First-principles data

When the Sn_{Ge} defect in tetragonal BaMg2AgGe (I4mm, tetragonal) (substitution level 1/5) is calculated with TM, the near-Fermi-level density of states (DOS, window half-width ≈ 0.4 eV) is 0.466 states/eV per atom. When Ba2MgAu (R3m) is calculated with HSE (remark: doubtful: it includes the strain energy of another functional's geometry), the E_form is -0.39 eV per atom. When the Se_{S}^0 defect (site 3 of 3) in orthorhombic ordered Hg0.2Zn0.8S0.6Se0.4 (Imm2, orthorhombic) (30-atom simulation cell) is calculated with HSE, the calculated maximum gap around the Fermi energy is 2.032 eV and the calculated energy of the lowest unoccupied state relative to the highest occupied state is 2.032 eV. We ran r²SCAN on a neutral Cr interstitial in LiSrCrF6 (P312) (27-atom cell, from the pure elements) and found that its formation energy is 2.27 eV. When the (10-10) facet of hexagonal Mg3Y3PtPd2 (P-62m, hexagonal) (19.0 Å thick film) is calculated with MS-PBEl, the near-Fermi-level density of states (DOS, window half-width ≈ 0.2 eV) is 0.760 states/eV per atom. When the Ti_{Sc} defect in rhombohedral Mg2ScTaO6 (R3, rhombohedral) (substitution level 1/4) is calculated with mBEEF (remark: doubtful: it includes the strain energy of another functional's geometry), the substitution energy E_sub is 2.39 eV. When the (10-10) facet of trigonal Ti6In2O (P-3m1, trigonal) (15.2 Å thick film) is calculated with GGA-PBEsol, the work function is 4.19 eV. We ran PBEsol+DMFT on the (100) facet of orthorhombic La3FeC3 (Cmcm, orthorhombic) (8.6 Å thick film) and found that its maximum long-time d-shell magnetic moment in the paramagnetic phase is 0.719 μ_B, its highest instantaneous on-site magnetic moment of the d electrons is 1.820 μ_B and its QP mass enhancement is 1.413. When tetragonal ordered Ta0.5Nb0.5W0.5Mo0.5 (P4mm, tetragonal) is calculated with TM, the calculated energy band gap is 0.00 eV. We ran r²SCAN on rhombohedral Ba2Pt2Al (R-3m, rhombohedral) and found that its near-Fermi-level density of states (DOS, window half-width ≈ 0.2 eV) is 0.677 states/eV per atom. We ran GGA-PBEsol on the Zn_{Ni} defect (next to 4 Co, 4 Fe and 4 Ni) in tetragonal MnFeCo2Ni4 (P4mm, tetragonal) (substitution level 1/16) and found that its substitution energy E_sub is 0.04 eV. When the (100) facet of tetragonal BaAlSiF (P4/nmm, tetragonal) (16.8 Å thick film) is calculated with r²SCAN, the work function is 3.20 eV. We ran r²SCAN on rhombohedral RuCu3O6 (R-3, rhombohedral) (remark: doubtful) and found that its near-Fermi-level density of states (DOS, window half-width ≈ 0.4 eV) is 0.387 states/eV per atom and its electron spin polarization in an energy window around EF is -21.83 %. We ran HSE on the V_{Mg}^0 defect (site 1 of 3) in monoclinic Mg3CdZn2Te6 (Cm, monoclinic) (36-atom simulation cell) and found that its calculated maximum gap around the Fermi energy is 2.195 eV and its calculated energy of the lowest unoccupied state relative to the highest occupied state is 0.000 eV. We ran PET-OMat-S+D3(BJ) (machine-learned potential) on the (110) surface of SrCaGe (F-43m) (5.2 Å film) and found that its surface energy γ is 0.66 J m⁻². When rhombohedral SrLaBiZrO6 (R3, rhombohedral) is calculated with MS2, the calculated energy band gap is 3.40 eV.